Formula  Space group  Case  Theory  Remark  Result
Cr2Hf2C3  P-1  Mo_Cr, 1 in every 10 substituted  hybrid DFT (HSE06)  -  electronic DOS in a window of about ±0.4 eV centered on the Fermi energy 0.391 states/eV per atom
TiIrSi  P-6m2  -  DFT (PBEsol)  -  electronic DOS in a window of about ±0.4 eV centered on the Fermi energy 0.665 states/eV per atom; VRH shear modulus G 91.68 GPa; VRH Young's modulus 242.3 GPa; second-order elastic constant C11 413.9 GPa; second-order elastic constant C12 252.6 GPa; second-order elastic constant C13 92.44 GPa
6R-TaSe2  R3m  Mn_Ta (site 2 of 2), 1 in every 8 substituted  rVV10  -  electronic DOS in a window of about ±0.4 eV centered on the Fermi energy 0.486 states/eV per atom; spin polarization near the Fermi level -17.92 %; net spin magnetic moment per cell 1.116 μB; largest atomic spin magnetic moment 1.751 μB
Cu5In  Cmmm  Zn_Cu (site 1 of 3), 1 in every 30 substituted  OFR2  -  electronic DOS in a window of about ±0.4 eV centered on the Fermi energy 0.306 states/eV per atom
FePtCuNi2  Pm  -  DFT (r2SCAN)  -  electronic DOS in a window of about ±0.4 eV centered on the Fermi energy 0.850 states/eV per atom; spin polarization near the Fermi level -61.54 %; largest atomic spin magnetic moment 3.010 μB
AuCu4In  F-43m  Va_Cu^{0}, calculated in a cell of 24 atoms  TASK  -  electronic DOS in a window of about ±0.4 eV centered on the Fermi energy 0.297 states/eV per atom
Ru2Pt2CuAgAl12  I4mm  -  DFT (r2SCAN)  -  electronic DOS in a window of about ±0.4 eV centered on the Fermi energy 0.324 states/eV per atom
SrAg2BiF8  P-1  -  HISS  doubtful: the average over energy may be far from the value at the Fermi level itself, and can even change the other way  electronic DOS in a window of about ±0.4 eV centered on the Fermi energy 0.404 states/eV per atom